Q: What does r²SCAN+rVV10 give for the SnInAgSe4(101) surface (space group I-4) (remark: may be polar)?
A: The surface energy γ is 0.57 J m⁻².

Q: What does r²SCAN give for the GaV2C MAX phase(10-10) surface?
A: The surface energy γ is 2.09 J m⁻².

Q: What does r²SCAN give for the (001) surface of Ag2Be17S18 (space group P-421m)?
A: The surface energy γ is 0.79 J m⁻².

Task: estimate the r²SCAN result for the (110) surface of Cd2ZnGaSi2As5S (space group P1).
Answer: surface energy γ 0.57 J m⁻²